{"compound": "tetragonal TiNbMo6", "space_group": "#123", "method": "DFT (LDA)", "average DOS within approximately ±0.2 eV of the Fermi level [states/eV per atom]": 0.617}
{"compound": "AlB2", "space_group": "P6/mmm", "method": "DFT-r2SCAN", "average DOS within approximately ±0.2 eV of the Fermi level [states/eV per atom]": 0.116}
{"compound": "rhombohedral Ti2CuAl4", "space_group": "#166", "system": "at the lattice parameters of Pt2CuAl4", "method": "mBEEF", "average DOS within approximately ±0.2 eV of the Fermi level [states/eV per atom]": 0.487}
{"compound": "Hf4C2AsS", "space_group": "P-6m2", "system": "-1% uniaxial strain along [0001]", "method": "DFT-PBEsol", "average DOS within approximately ±0.2 eV of the Fermi level [states/eV per atom]": 0.336, "strain energy Es [meV/atom]": 1.156, "axial stress under uniaxial loading (tensile positive) [GPa]": -2.501}
{"compound": "Ti4RuCo4Ni", "space_group": "P4/mmm", "method": "rSCAN", "average DOS within approximately ±0.2 eV of the Fermi level [states/eV per atom]": 0.906}
{"compound": "cubic RuPdAs", "space_group": "#216", "system": "at the lattice parameters of RuPdP", "method": "AM05", "average DOS within approximately ±0.2 eV of the Fermi level [states/eV per atom]": 0.362, "average Fermi velocity [10⁵ m/s]": 7.640}
{"compound": "cubic UPd4Al", "space_group": "#216", "method": "DFT-PBEsol", "remark": "doubtful: a missing or small moment may come from starting with too little spin, or none", "average DOS within approximately ±0.2 eV of the Fermi level [states/eV per atom]": 2.642}
{"compound": "orthorhombic VRuPdSi3", "space_group": "#25", "method": "DFT-r2SCAN", "average DOS within approximately ±0.2 eV of the Fermi level [states/eV per atom]": 0.451}
{"compound": "orthorhombic Nb3FeCu", "space_group": "#69", "system": "(001)-plane biaxial strain: -2.25%", "method": "DFT-PBEsol", "average DOS within approximately ±0.2 eV of the Fermi level [states/eV per atom]": 1.063, "strain energy Es [meV/atom]": 7.380, "mean in-plane stress (negative in compression) [GPa]": -3.683}
{"compound": "tetragonal Hg3Ni4Si", "space_group": "#123", "system": "at 9 GPa", "method": "DFT-PBEsol", "average DOS within approximately ±0.2 eV of the Fermi level [states/eV per atom]": 0.447}
{"compound": "TiCo3", "space_group": "I4/mmm", "method": "DFT-PBEsol", "average DOS within approximately ±0.2 eV of the Fermi level [states/eV per atom]": 1.277, "average Fermi velocity [10⁵ m/s]": 2.112, "spin polarization near the Fermi level [%]": -58.78, "arithmetic mean of the Voigt and Reuss shear moduli [GPa]": 80.38, "VRH Young's modulus [GPa]": 213.7, "elastic tensor component C11 [GPa]": 267.4}
{"compound": "PuRh2Si2", "space_group": "I4/mmm", "system": "+1% biaxial strain in the (100) plane", "method": "DFT-r2SCAN", "remark": "not the ground state", "average DOS within approximately ±0.2 eV of the Fermi level [states/eV per atom]": 0.721, "spin polarization near the Fermi level [%]": 46.59, "max. atomic spin moment ms [μB]": 5.110, "strain energy Es [meV/atom]": -1.153, "mean in-plane stress (negative in compression) [GPa]": 1.693}
{"compound": "orthorhombic LaPtGa2", "space_group": "#65", "system": "biaxially strained by -4.5% in the (010) plane, cell otherwise fixed", "method": "rMS-RPBEl", "average DOS within approximately ±0.2 eV of the Fermi level [states/eV per atom]": 0.521, "strain energy Es [meV/atom]": 64.65, "mean in-plane stress (negative in compression) [GPa]": -11.58}
{"compound": "V5W3", "space_group": "P4/mmm", "method": "TPSS", "average DOS within approximately ±0.2 eV of the Fermi level [states/eV per atom]": 1.125}
{"compound": "monoclinic Hf2Ta2C3", "space_group": "#12", "method": "DFT-PBEsol", "average DOS within approximately ±0.2 eV of the Fermi level [states/eV per atom]": 0.281}
{"compound": "tetragonal Mn2Ag3", "space_group": "#139", "method": "DFT-PBEsol", "remark": "not the ground state", "average DOS within approximately ±0.2 eV of the Fermi level [states/eV per atom]": 0.534, "spin polarization near the Fermi level [%]": -41.52, "max. atomic spin moment ms [μB]": 3.827}
{"compound": "tetragonal ordered NbW0.5Mo0.5", "space_group": "#123", "method": "DFT-r2SCAN", "average DOS within approximately ±0.2 eV of the Fermi level [states/eV per atom]": 0.597, "average Fermi velocity [10⁵ m/s]": 7.434, "arithmetic mean of the Voigt and Reuss shear moduli [GPa]": 77.18, "VRH Young's modulus [GPa]": 208.7, "elastic tensor component C11 [GPa]": 396.9, "elastic tensor component C12 [GPa]": 157.4}
{"compound": "trigonal HfTaNb", "space_group": "#156", "method": "DFT (LDA)", "average DOS within approximately ±0.2 eV of the Fermi level [states/eV per atom]": 1.282, "average Fermi velocity [10⁵ m/s]": 3.053}
{"compound": "In2NBi", "space_group": "P3m1", "method": "DFT-PBEsol", "remark": "doubtful: it relaxed to a cell whose proportions differ from the given one's by over 8%", "average DOS within approximately ±0.2 eV of the Fermi level [states/eV per atom]": 0.433}
{"compound": "Hf2MnRh", "space_group": "P4/mmm", "method": "rSCAN", "average DOS within approximately ±0.2 eV of the Fermi level [states/eV per atom]": 0.260}
{"compound": "Pt3Ag7", "space_group": "C2/m", "system": "+1.5% biaxial strain in the (001) plane", "method": "v2-sregTM", "average DOS within approximately ±0.2 eV of the Fermi level [states/eV per atom]": 0.334}
{"compound": "monoclinic Ge3Si4C3", "space_group": "#8", "system": "at 12 GPa", "method": "GFN1-xTB (tight binding)", "remark": "doubtful: it relaxed to a cell whose proportions differ from the given one's by over 8%", "average DOS within approximately ±0.2 eV of the Fermi level [states/eV per atom]": 0.084}
{"compound": "monoclinic AuAl", "space_group": "#11", "system": "+1% uniaxial strain parallel to [001]", "method": "DFT-r2SCAN", "average DOS within approximately ±0.2 eV of the Fermi level [states/eV per atom]": 0.220}
{"compound": "orthorhombic ScPtAuCu", "space_group": "#47", "system": "(001)-plane biaxial strain: +2.25%", "method": "DFT-r2SCAN", "remark": "doubtful", "average DOS within approximately ±0.2 eV of the Fermi level [states/eV per atom]": 0.573}